Simulation summary

We ran r2SCAN meta-GGA on K₂TeO₂F₄ (I4/m, No. 87) and found that its CBM effective mass is 0.90 m_e.
We ran WC on SrCaAl₂O₅ (Cm, No. 8) and found that its CBM effective mass is 0.43 m_e.
We ran HSE06 hybrid DFT on ScGeNO₂ (I2₁2₁2₁, No. 24) and found that its CBM effective mass is 0.52 m_e.
We ran DFT (PBEsol) on MgZnC (P-43m) and found that its CBM effective mass is 1.14 m_e.